Within r2SCAN ΔSCF on r2SCAN+rVV10 geometries, a surface Ir atom (bonded to H, O and 9 Ir; 1.2 Å below the adsorbate-free surface's top heavy atom; one of 2 alike) beside reacted trisilylamine (split into H4NSi3 (on Ir and O) and 5 × H (on Ir)) on Ir(111)-(2×2)-O (θ = 1/4, fcc sites) (coverage 0.98 per nm²) (remark: its lab check passed, but had no case like this; other products may be lower) is found to have a core-level Ir 4f7/2 binding energy (from the Fermi level, calibrated to one measured line) of 60.70 eV, a core-level Ir 4f7/2 binding-energy shift (relative to the substrate's own line) of -0.10 eV, an initial-state part of the Ir 4f7/2 shift (relative to the substrate's own line) of -0.15 eV and a final-state (screening) part of the Ir 4f7/2 shift (relative to the substrate's own line) of 0.05 eV.